Crystal; System; Theory; Remark; Result
adsorbate layer of CH on Ni2Al3(10-11) with Al termination; supercell area of 1.21 nm²; RPBE//rev-vdW-DF2; "not checked against measurements; the surface itself rearranges"; "E_f per adsorbate at 9.9 nm⁻² (average, referenced to CH4(g) and H2(g)) 1.63 eV; E_f per adsorbate at 10.8 nm⁻² (average, referenced to CH4(g) and H2(g)) 1.81 eV"
an extra B atom in amorphous Ti37Al27C36; mean over cells, without zero-point energy; r2SCAN; "not checked against measurements; a most stable site has a host atom moved to another place, and a lower one may have been missed; a learned potential made the glass"; dissolution energy at the most stable site, per atom, with α-rhombohedral B as reference -0.97 eV